DFT results

| crystal | symmetry | method | result |
|---|---|---|---|
| KHg2 | Imma | DFT (r2SCAN) | ρ$_{ph}$(300 K) along the best-conducting direction (r2SCAN) 48.53 μΩ·cm; maximum-to-minimum directional resistivity ratio from the r²SCAN functional 1.37; phonon-limited resistivity at 77 K from the Ziman formula (r2SCAN) 14.13 μΩ·cm; r2SCAN phonon-limited TCR at 300 K 0.335 % per K; Drude relaxation time at 300 K (r2SCAN) 4.7 fs; ħω_p (r²SCAN) 4.28 eV |
| Lu$_2$RhIr intermetallic | Fm$\bar{3}$m | DFT (r2SCAN) | ρ$_{ph}$(300 K) along the best-conducting direction (r2SCAN) 4.35 μΩ·cm; maximum-to-minimum directional resistivity ratio from the r²SCAN functional 1; phonon-limited resistivity at 77 K from the Ziman formula (r2SCAN) 0.84 μΩ·cm; r2SCAN phonon-limited TCR at 300 K 0.35 % per K; τ$_{Drude}$(300 K) 68.3 fs; ħω_p (r²SCAN) 4.06 eV |
| CuBe2AlB2 | P-4m2 | DFT (r2SCAN) | ρ$_{ph}$(300 K) along the best-conducting direction (r2SCAN) 7.17 μΩ·cm; maximum-to-minimum directional resistivity ratio from the r²SCAN functional 1.4; phonon-limited resistivity at 77 K from the Ziman formula (r2SCAN) 0.46 μΩ·cm; temperature coefficient of the phonon-limited resistivity at 300 K 0.494 % per K; Drude relaxation time at 300 K (r2SCAN) 12.5 fs; ħω_p (r²SCAN) 7.02 eV |
| Rh3BeZnSi | P3m1 | DFT (r2SCAN) | ρ$_{ph}$(300 K) along the best-conducting direction (r2SCAN) 3.82 μΩ·cm; maximum-to-minimum directional resistivity ratio from the r²SCAN functional 1.76; phonon-limited resistivity at 77 K from the Ziman formula (r2SCAN) 0.53 μΩ·cm; r2SCAN phonon-limited TCR at 300 K 0.39 % per K; τ$_{Drude}$(300 K) 41.9 fs; ħω_p (r²SCAN) 5.11 eV |